Calculated properties

compound	system	method	remark	result
GeO2 in the amorphous state	one N2 molecule, at one cell's bottleneck, in a ring of 11 Ge and 11 O atoms, centred 1.72 Å from the nearest atom of the undisturbed glass, closest contact N to O 2.57 Å	r²SCAN on r²SCAN+rVV10 geometries	not checked against measurements; a learned potential made the glass; the top is approximate, as no saddle converged	bottleneck energy of the easiest permeation path through the glass, relative to the permeant in vacuum 1.59 eV; overall diffusion barrier along the optimal minimum-energy path (MEP) through the glass, referenced to the lowest-energy site 1.58 eV
ZrSiO4 in the amorphous state	one Ar atom	r²SCAN on r²SCAN+rVV10 geometries	not checked against measurements; a learned potential made the glass	median activation energy of permeability for 5 model cells (peak of the lowest-barrier path across the glass, gas-phase reference) 2.86 eV; migration barrier from the lowest-energy site to the highest saddle point on the most favorable path through the glass, median across 5 simulation cells 2.31 eV
GeS2 in the amorphous state	one N2 molecule	r²SCAN+rVV10	not checked against measurements; a learned potential made the glass; in some cells the top is approximate, as no saddle converged, or one of the path's saddles is unconfirmed, so the barrier may be too low, or the energy may include a settling of the glass	median activation energy of permeability for 5 model cells (peak of the lowest-barrier path across the glass, gas-phase reference) 0.49 eV; zero-point-corrected permeation barrier (maximum along the most favorable pathway through the glass, referenced to the isolated gas-phase species, median of 5 simulation cells) 0.52 eV; migration barrier from the lowest-energy site to the highest saddle point on the most favorable path through the glass, median across 5 simulation cells 0.71 eV; ZPE-corrected diffusion barrier (highest point on the lowest-barrier path through the glass, relative to the most stable site, median of 5 cells) 0.72 eV
MgSiO3 in the amorphous state	one triplet O2 molecule, at one cell's bottleneck, in a ring of 2 Mg, 4 Si and 6 O atoms, centred 2 Å from the nearest atom of the undisturbed glass, closest contact O to O 2.31 Å	PBE0-D3(BJ) on r²SCAN+rVV10 geometries	not checked against measurements; a learned potential made the glass; bonds of the glass change; the search can miss sites where the gas takes an electron or reacts; a lower path may be missing	bottleneck energy of the easiest permeation path through the glass, relative to the permeant in vacuum 2.56 eV; overall diffusion barrier along the optimal minimum-energy path (MEP) through the glass, referenced to the lowest-energy site 2.25 eV